First-principles data

bare β-Ga2O3(010), reaction GaCl3(NH3)* + NH3(g) → GaCl3(NH3)2* at a top Ga atom (originally bonded to 3 O), 1.37 nm² cell by r2SCAN+rVV10 (remark: not checked against measurements; a state may be metastable; the surface is metastable, as it has a lower form) → ΔE_uptake of the ligand -1.06 eV